DFT results

We ran transition-state theory on RPBE with r²SCAN+rVV10's prefactor on Ir/Cu(110) (single adatom, 1.5% biaxial tensile strain) (remark: not checked against measurements; the adatom is metastable, as it's lower once it enters or rearranges the surface) and found that its k_hop,2 per path, second-easiest direction (T = 25 °C) is 7.4e-22 s⁻¹, its k_hop,2 per path, second-easiest direction (T = 100 °C) is 3.9e-15 s⁻¹, its k_hop,2 per path, second-easiest direction (T = 250 °C) is 1.8e-07 s⁻¹ and its k_hop,2 per path, second-easiest direction (T = 400 °C) is 0.0031 s⁻¹.